[CCSD(T)//ωB97X-D3(BJ)] dissociative electron capture by gaseous PBr2 to give PBr⁻ and atomic bromine (remark: not checked against measurements): thermochemical threshold energy at 0 K = 1.30 eV
[B2GP-PLYP-D3(BJ)//ωB97X-D3(BJ)] gas-phase reaction e + InOI → InO + I⁺ + 2e (remark: not checked against measurements): thermochemical threshold energy at 0 K = 12.65 eV